DFT results

With PBE+D3(BJ), we obtain for Bi₅SbSe₆ [#156] a mass per unit volume of 7.877 g/cm³, a mean NN distance of 2.921 Å, a cell length a of 4.203 Å, a cell parameter along the c axis of 22.61 Å and a mean first-shell distance at the Se site of 3.017 Å.